We ran r2SCAN on the (111) face of Zr₃In [Pm3̄m, no. 221] and found that its E_vac − EF is 4.11 eV.

We ran r2SCAN on the (101̄1) face of ScHfN₂ [P3̄m1, no. 164] and found that its E_vac − EF is 3.75 eV.

We ran r2SCAN on the (10-10) surface of La3Lu3MoSn2 [P-62m] and found that its E_vac − EF is 2.82 eV.

When the (110) face of Rh₂ZnGe [Fm3̄m, no. 225] is calculated with r2SCAN, the E_vac − EF is 4.92 eV.

We ran r2SCAN on the (001) face of Ti₂Ru₃Ga₂ [I4/mmm, no. 139] and found that its E_vac − EF is 3.60 eV.

When the (401̄) face of NiPd₂Te₂ [P2₁/m, no. 11] (NM calculation) is calculated with r2SCAN, the E_vac − EF is 4.71 eV.

We ran r2SCAN on the (116) face of Pt₅Cu [I4/mmm, no. 139] and found that its E_vac − EF is 5.53 eV.

We ran r2SCAN on the (001) surface of BaMgGe [P4/nmm] and found that its E_vac − EF is 1.60 eV.

When the (010) face of TiV₃Pt₈ [Amm2, no. 38] is calculated with r2SCAN, the E_vac − EF is 4.89 eV.

We ran r2SCAN on the (211) face of YFe₄P₂ [P4₂/mnm, no. 136] and found that its E_vac − EF is 4.06 eV.

We ran r2SCAN on the (110) surface of half-Heusler MgCuSb [F-43m] and found that its E_vac − EF is 3.92 eV.

When the (11-21) surface of BiTe2 [P-3m1] is calculated with rev-vdW-DF2, the E_vac − EF is 4.89 eV.